Calculated properties

DFT (PBE) gives a (110)-oriented Fe$_{2}$CoNiB$_{2}$ surface [Fmm2] (d$_{slab}$ = 5.3 Å) a work function Φ of 4.3 eV.
PBE+D3(BJ) gives the (111) surface of alpha′-Ag3In [Pm-3m] (9.8 Å film) a work function Φ of 4.3 eV.
DFT (PBEsol) predicts that a (010)-oriented ordered PdGe$_{0.5}$Si$_{0.5}$ surface [P2$_{1}$/m] (d$_{slab}$ = 3.5 Å) has a work function Φ of 4.6 eV.
DFT (PBE) predicts that a (11$\bar{2}$0)-oriented IrAl$_{3}$ surface [P6$_{3}$/mmc] (d$_{slab}$ = 4.3 Å) has a work function Φ of 4.6 eV.
DFT (PBEsol) gives a (100)-oriented KCo$_{2}$SbAs surface [I4mm] (d$_{slab}$ = 7.6 Å) a work function Φ of 3.6 eV.
DFT (PBE) predicts that a S atom occupying an As lattice site (S(As)) in a sheet of As1 Br1 Zn2 (1 out of 9) (remark: doubtful) has a work function Φ of 3.4 eV.
DFT (PBEsol) predicts that a (110)-oriented CoAg$_{2}$Cu surface [P4mm] (d$_{slab}$ = 5.8 Å) has a work function Φ of 4.5 eV.
In experiments on Cr (Im-3m), the work function is 4.6 eV (average value). vdW-DF2 gives the (001) surface plane of Cr (chromium metal) [Im$\bar{3}$m] (d$_{slab}$ = 12.7 Å) (remark: doubtful) a work function Φ of 3.5 eV.
DFT-LDA gives a (100)-oriented NiSn surface [Pnma] (d$_{slab}$ = 8.8 Å) a work function Φ of 4.7 eV.
WC predicts that a (10$\bar{1}$0)-oriented TiNbRu$_{4}$Al$_{2}$ surface [R$\bar{3}$m] (d$_{slab}$ = 3.7 Å) has a work function Φ of 4.0 eV.
DFT (PBE) gives a (110)-oriented KIn$_{3}$ surface [Fm$\bar{3}$m] (d$_{slab}$ = 10.7 Å) a work function Φ of 2.6 eV.
DFT (PBE) predicts that a (10$\bar{1}$0)-oriented Zr$_{2}$CN surface [R$\bar{3}$m] (d$_{slab}$ = 3.8 Å) has a work function Φ of 2.5 eV.
DFT (PBE) predicts that a (100)-oriented Ag$_{2}$PdO$_{2}$ surface [Immm] (d$_{slab}$ = 10.7 Å) has a work function Φ of 4.9 eV.
Measurements on MoC (phase not stated) find a work function of 3.8 eV. r2SCAN meta-GGA gives a (11$\bar{2}$0)-oriented γ-molybdenum monocarbide surface [P$\bar{6}$m2] (d$_{slab}$ = 7.3 Å) a work function Φ of 4.2 eV.
PW91 predicts that P substituting for S in a sheet of Ta4SeS (1 in 4) (remark: doubtful) has a work function Φ of 3.8 eV.
DFT (PBE) gives a (001)-oriented Pt2Mo-type VNi$_{2}$ surface [Immm] (d$_{slab}$ = 18.8 Å) a work function Φ of 4.9 eV.
DFT (PBEsol) predicts that a (001)-oriented RuCoNi surface [P2$_{1}$/m] (d$_{slab}$ = 12.3 Å) has a work function Φ of 5.4 eV.
DFT (PBE) gives a (100) thin film of ordered W$_{0.5}$Mo$_{0.5}$ (ca. 8 Å thick, outermost molybdenum exchanged for rhenium) a work function Φ of 4.2 eV.
r2SCAN meta-GGA gives a (11$\bar{2}$0)-oriented W$_{2}$MoN$_{3}$ surface [P$\bar{6}$m2] (d$_{slab}$ = 7.1 Å) a work function Φ of 4.5 eV.
DFT (PBE) predicts that the (111) surface of L12 TiCo3 [Pm-3m] (6.1 Å film) (remark: doubtful) has a work function Φ of 4.4 eV.
DFT (PBEsol) gives the (11-20) surface of TiNiSi4 [R-3m] (7.3 Å film) a work function Φ of 4.6 eV.
DFT (PBE) gives a (10$\bar{1}$0)-oriented TaMoN$_{2}$ surface [P$\bar{3}$m1] (d$_{slab}$ = 7.5 Å) a work function Φ of 4.4 eV.
DFT (PBE) predicts that the (110) surface of IrNiCuAl3 [P4mm] (8.4 Å film) has a work function Φ of 4.8 eV.
DFT (PBE) predicts that a (110) thin film of HfC (hafnium monocarbide) (ca. 14 Å thick, outermost hafnium exchanged for niobium) has a work function Φ of 4.3 eV.